With r2SCAN+U+rVV10, we obtain for VF3·3H2O [R3m] an E above hull of 0.0 meV atom⁻¹ and a calculated density of 2.31 g/cm³.
With r2SCAN+rVV10, we obtain for KPaSe4 [Cmme] an average Bader charge of K of 0.82 e, an average Bader charge of Pa of 2.12 e and an average Bader charge of Se of -0.74 e.